DFT results

Compound; Symmetry; Theory; Remark; Result
Ba2HoCu4O8; Cmmm; HSE06; 4f moments left out; sizes of the largest moments within atomic spheres (Cu) 0.68 μB
Cu6IO8Br; Fm-3m; HSE06; -; sizes of the largest moments within atomic spheres (Cu) 0.72 μB
BaMn2TiSi2O10; P2_1/m; HSE06; -; "sizes of the largest moments within atomic spheres (Mn) 3.76 μB; sizes of the largest moments within atomic spheres (O) 0.16 μB"
Ti4NbS8; R-3m; HSE06; -; "sizes of the largest moments within atomic spheres (Ti) 0.66 μB; sizes of the largest moments within atomic spheres (Nb) 0.29 μB"
TlMnAuCl6; C2; HSE06; -; sizes of the largest moments within atomic spheres (Mn) 4.39 μB
LiCr2TaO6; R3; HSE06; -; sizes of the largest moments within atomic spheres (Cr) 2.45 μB
Na2FeAlSi4O12; C2; HSE06; -; "sizes of the largest moments within atomic spheres (Fe) 4.02 μB; sizes of the largest moments within atomic spheres (O) 0.11 μB"
Ca5FeO6; C2/m; HSE06; -; sizes of the largest moments within atomic spheres (Fe) 3.51 μB